First-principles data

monoclinic ordered Mg$_{0.75}$Hg$_{0.25}$S$_{0.25}$Se$_{0.75}$ (#6) by DFT (PBEsol) -> extinction coefficient k at 193 nm 1.658
trigonal sodium aluminum tungstate (#164) by hybrid DFT (HSE06) (remark: doubtful: two programs disagree under PBEsol) -> extinction coefficient k at 193 nm 0.096
cubic Ba$_{2}$HgMoO$_{6}$ (#225) by DFT (LDA) -> extinction coefficient k at 193 nm 0.973
trigonal SrPb$_{2}$Te$_{3}$ (#164) by DFT (PBEsol) -> extinction coefficient k at 193 nm 1.436
orthorhombic CsMg$_{3}$ZnPAs$_{2}$ (#25) by GAM -> extinction coefficient k at 193 nm 1.923
tetragonal Pb$_{3}$Zn$_{2}$S$_{5}$ (#119) by DFT (PBEsol) -> extinction coefficient k at 193 nm 1.830
rhombohedral SrB$_{2}$PtO$_{6}$ (#148) by DFT (r2SCAN) (remark: doubtful: two programs disagree under PBEsol) -> extinction coefficient k at 193 nm 0.441
LiAlTiSe4 (I-4) by DFT (PBEsol) -> extinction coefficient k at 193 nm 1.472